double perovskite La₂CrFeO₆ [R3̄], uniaxial strain ε = +3% along [11̄00]
functional: hybrid DFT (HSE06)
calculated bandgap energy: 2.55 eV

NiAs-type VS [P63/mmc]
functional: DFT (PBEsol)
average DOS within approximately ±0.4 eV of the Fermi level: 0.735 states/eV per atom

Y₃AlO₆ [R3], uniaxial strain ε = -3.6% along [112̄0]
functional: mBJ
calculated bandgap energy: 6.17 eV

Hf₂NbGeO₈ [C2/m]
functional: SevenNet-0 (machine-learned potential)
remark: without LO-TO splitting
top zone-centre optical mode: 616 cm^-1

CoNiCuAl₃ [Amm2], [100]–[001] shear strain: +1.5%
functional: optB88-vdW
calculated bandgap energy: 0.00 eV

HfTi₂O₆ [C2]
functional: DFT (PBEsol)
calculated minimum direct energy gap: 3.909 eV

GaCl₂ (digallium tetrachloride) [Pnna]
functional: HSE06@PBE
calculated bandgap energy: 4.58 eV

PbBPF₁₀ [P6̄2m], in the BaBPF₁₀ lattice
functional: DFT (PBE)
average distance from each atom to its closest neighbor: 1.634 angstrom
⟨d⟩ from the Pb site to its 9 NNs: 2.753 angstrom

CoPtCu [P3m1], +4.5% (0001) biaxial strain
functional: EAM (force field)
E_strained − E_unstrained: 42.98 meV atom⁻¹
mean biaxial stress (tension positive): 11.53 GPa

Co2NiSi6 [P-3m1], -1.5% biaxial strain in the (0001) plane, other dimensions held
functional: PET-OMat-S (machine-learned potential)
E_strained − E_unstrained: 7.499 meV atom⁻¹
mean biaxial stress (tension positive): -6.509 GPa

ordered Hf₀.₅Zr₀.₅O₂ [P2₁], +0.8% (100) biaxial strain
functional: DFT (PBE)
unit cell dimension a: 5.135 angstrom
b: 5.260 angstrom
c lattice constant: 5.394 angstrom
D_calc: 7.717 g/cc
average distance from each atom to its closest neighbor: 2.092 angstrom
shortest bond length from Hf to its first coordination sphere: 2.048 angstrom

Pb₃ZrSn₂O₉ [Cmmm]
functional: HSE06@PBE
calculated bandgap energy: 3.81 eV